According to PBEsol ΔSCF on r2SCAN+rVV10 geometries, a C atom (in a molecule with no bond to the surface; bonded to H and 2 N) of intact adsorbed imidazole on am-SiO2 with a surface concentration of 4.1 Si-CH3 moieties per nm² (adsorbed at an areal density of 0.69/nm²) (remark: not checked against measurements; one small patch, and a learned potential made the glass) has a core-level C 1s binding-energy shift (relative to C bonded to H and 2 N in gaseous imidazole) of -1.45 eV.

At the HSE06 ΔSCF on r2SCAN+rVV10 geometries level, a C atom (in C5H8O2; bonded to 3 H and C; one of 2 alike) of reacted acetylacetone (enol) (inserted into a surface Si-Si bond) on OH- and H-passivated Si(100)-2×1 (one of each per dimer, OH lining one side of the row and H the other) (adsorbed at an areal density of 0.85/nm²) (remark: not checked against measurements; other products may be lower) shows a core-level C 1s binding-energy shift (relative to C bonded to 3 H and C in gaseous Hacac, 1.50 Å from its heavy neighbour) of -1.90 eV.

At the HSE06 ΔSCF on r2SCAN+rVV10 geometries level, a C atom (bonded to 3 H and N; one of 2 alike) of intact adsorbed 1,3-dimethylimidazol-2-ylidene on amorphous HfO2 with 6.7 OH per nm² (coverage 0.84 per nm²) (remark: not checked against measurements; one small patch, and a learned potential made the glass) shows a core-level C 1s binding-energy shift (relative to C bonded to 3 H and N in gaseous IMe) of -0.74 eV.

According to r2SCAN ΔSCF on r2SCAN+rVV10 geometries, a C atom (bonded to 2 H, C and Al; one of 2 alike) of intact adsorbed AlEt3 on clean (110) surface of NiAl (adsorbed at an areal density of 1.08/nm²) (remark: not checked against measurements) has a core-level C 1s binding-energy shift (relative to C bonded to 2 H, C and Al in gaseous AlEt3, after adding the adsorbate-free surface's work function) of -1.67 eV, an initial-state part of the C 1s shift (relative to C bonded to 2 H, C and Al in gaseous AlEt3, after adding the adsorbate-free surface's work function) of 0.43 eV and a final-state (screening) part of the C 1s shift (relative to C bonded to 2 H, C and Al in gaseous AlEt3, after adding the adsorbate-free surface's work function) of -2.10 eV.

At the PBEsol ΔSCF on r2SCAN+rVV10 geometries level, a C atom (in C5HF6O2, which has no bond to the surface; bonded to 3 F and C; one of 2 alike) of reacted hexafluoroacetylacetone (enol) (split into C5HF6O2 (with no bond to the surface) and H (on N)) on β-Si3N4(0001) with 6.0 NH2 and 6.0 NH per nm² (coverage 0.67 per nm²) (remark: not checked against measurements; other products may be lower) shows a core-level C 1s binding-energy shift (relative to C bonded to 3 F and C in gaseous Hhfac, 1.32, 1.34, 1.35 and 1.54 Å from its heavy neighbours) of -2.78 eV.

According to r2SCAN ΔSCF on r2SCAN+rVV10 geometries, a C atom (in CH3; bonded to 3 H, and to 3 Mo of the surface) of the adsorbed product of the step SiMe3* → SiMe2* + Me* (earlier: SiMe3(NMe2) dissociates at its bond to NMe2) on adsorbate-free Mo (110) facet (adsorbed at an areal density of 0.89/nm²) (remark: not checked against measurements; the product may have lower forms) has a core-level C 1s binding-energy shift (relative to C bonded to 3 H and Si in gaseous SiMe3(NMe2), after adding the adsorbate-free surface's work function) of -0.79 eV, an initial-state part of the C 1s shift (relative to C bonded to 3 H and Si in gaseous SiMe3(NMe2), after adding the adsorbate-free surface's work function) of 2.41 eV and a final-state (screening) part of the C 1s shift (relative to C bonded to 3 H and Si in gaseous SiMe3(NMe2), after adding the adsorbate-free surface's work function) of -3.20 eV.

According to r2SCAN ΔSCF, a defect pair of C substituting for O and Ge substituting for Zr in monoclinic ZrO2 (charge +2, on the O site with 3 Zr at 2.05 to 2.16 Å, atom: C with 2 O at 1.28 to 1.29 Å and 1 Ge at 1.94 Å, part of the defect) (remark: such values missed their lab check; less sure, as charge may have moved towards the hole) has a core-level C 1s binding-energy shift (relative to interstitial C at charge +4) of -3.36 eV and a final-state (screening) part of the C 1s shift (relative to interstitial C at charge +4) of -0.65 eV.

At the r2SCAN ΔSCF on r2SCAN+rVV10 geometries level, a C atom (bonded to O and 2 C, and to Ge of the surface) of intact adsorbed hexafluoroacetylacetone (enol) on buckled-dimer Si0.5Ge0.5(100)p(2×2) surface without adsorbates (adsorbed at an areal density of 0.82/nm²) (remark: not checked against measurements; one random arrangement of the alloy) shows a core-level C 1s binding-energy shift (relative to C bonded to O and 2 C in gaseous Hhfac, 1.31, 1.36 and 1.52 Å from its heavy neighbours) of -3.08 eV, an initial-state part of the C 1s shift (relative to C bonded to O and 2 C in gaseous Hhfac, 1.31, 1.36 and 1.52 Å from its heavy neighbours) of -0.92 eV and a final-state (screening) part of the C 1s shift (relative to C bonded to O and 2 C in gaseous Hhfac, 1.31, 1.36 and 1.52 Å from its heavy neighbours) of -2.16 eV.

At the RPBE ΔSCF on r2SCAN+rVV10 geometries level, a C atom (bonded to 3 H and O) of intact adsorbed SiMe3(OMe) on clean (110) surface of RuAl (adsorbed at an areal density of 1.00/nm²) (remark: not checked against measurements; at best metastable, as a reacted form is lower) shows a core-level C 1s binding-energy shift (relative to C bonded to 3 H and O in gaseous SiMe3(OMe), after adding the adsorbate-free surface's work function) of -1.16 eV.

According to PBEsol ΔSCF on r2SCAN+rVV10 geometries, a C atom (in C6H18HfN3; bonded to 3 H and N; one of 6 alike) of the adsorbed product of the step N-H* + Hf(NMe2)4 → N-Hf(NMe2)3* + HNMe2 on (111)-oriented TiN with one NH on every N site of the next growth layer (adsorbed at an areal density of 1.08/nm²) (remark: not checked against measurements; an idealized termination; the product may have lower forms; the hole is probably overscreened in this small cell) has a core-level C 1s binding-energy shift (relative to C bonded to 3 H and N in gaseous Hf(NMe2)4, after adding the adsorbate-free surface's work function) of -2.63 eV.

At the RPBE ΔSCF on r2SCAN+rVV10 geometries level, a C atom (in C6H14NSi; bonded to H, N and 2 C; one of 2 alike) of reacted SiH3(NiPr2) (split into C6H14NSi (on Ru) and 3 × H (on Ru)) on adsorbate-free Ru (0001) facet (adsorbed at an areal density of 0.99/nm²) (remark: not checked against measurements; other products may be lower; the hole is probably overscreened in this small cell; a charge-transfer final state, so the main line may lie higher) shows a core-level C 1s binding-energy shift (relative to C bonded to H, N and 2 C in gaseous SiH3(NiPr2), after adding the adsorbate-free surface's work function) of -0.52 eV.

At the RPBE ΔSCF on r2SCAN+rVV10 geometries level, a C atom (bonded to H and 2 C, and to 2 Ir of the surface) of intact adsorbed (1,3-cyclohexadiene)(methylcyclopentadienyl)iridium on bare Ir(111) (coverage 0.98 per nm²) (remark: not checked against measurements; partly dissociated, with a bond stretched by over 18%) shows a core-level C 1s binding-energy shift (relative to C bonded to H, 2 C and Ir in gaseous Ir(MeCp)(chd), 1.42, 1.43 and 2.27 Å from its heavy neighbours, after adding the adsorbate-free surface's work function) of 0.18 eV.

At the HSE06 ΔSCF on r2SCAN+rVV10 geometries level, a C atom (in C2H6N; bonded to 3 H and N; one of 2 alike) of reacted Ti(NMe2)4 (split into C6H18N3Ti (on O and Zn) and C2H6N (on Ga)) on clean a-InGaZnO4 slab (adsorbed at an areal density of 0.86/nm²) (remark: not checked against measurements; one small patch, and a learned potential made the glass; other products may be lower) shows a core-level C 1s binding-energy shift (relative to C bonded to 3 H and N in gaseous Ti(NMe2)4) of 0.34 eV.

According to r2SCAN ΔSCF on r2SCAN+rVV10 geometries, a C atom (bonded to 3 H and Al, and to Rh of the surface) of intact adsorbed AlMe2(OiPr) on adsorbate-free Rh (111) facet (adsorbed at an areal density of 1.01/nm²) (remark: not checked against measurements; partly dissociated, with a bond stretched by over 18%; at best metastable, as a reacted form is lower) has a core-level C 1s binding-energy shift (relative to C bonded to 3 H and Al in gaseous AlMe2(OiPr), after adding the adsorbate-free surface's work function) of -0.86 eV, an initial-state part of the C 1s shift (relative to C bonded to 3 H and Al in gaseous AlMe2(OiPr), after adding the adsorbate-free surface's work function) of 2.22 eV and a final-state (screening) part of the C 1s shift (relative to C bonded to 3 H and Al in gaseous AlMe2(OiPr), after adding the adsorbate-free surface's work function) of -3.08 eV.

At the r2SCAN ΔSCF level, a substitutional Zr atom in diamond (C) (charge 0, atom: C with 4 C at 1.53 to 1.59 Å and 1 Zr at 2.58 Å, 2.6 Å from the defect) (remark: such values missed their lab check) shows a core-level C 1s binding-energy shift (relative to the perfect crystal) of 0.52 eV, an initial-state part of the C 1s shift (relative to the perfect crystal) of 0.68 eV and a final-state (screening) part of the C 1s shift (relative to the perfect crystal) of -0.16 eV.

According to HSE06 ΔSCF on r2SCAN+rVV10 geometries, a C atom (in C2H3O2; bonded to 2 O and C) of reacted acetic acid (split into C2H3O2 (on Al) and H (on O)) on pristine (0001) facet of α-phase Al2O3 (adsorbed at an areal density of 0.73/nm²) (remark: not checked against measurements; other products may be lower; less sure, as electrons probably drifted into a level that the hole pulls down) has a core-level C 1s binding-energy shift (relative to C bonded to 2 O and C in gaseous AcOH) of -1.19 eV.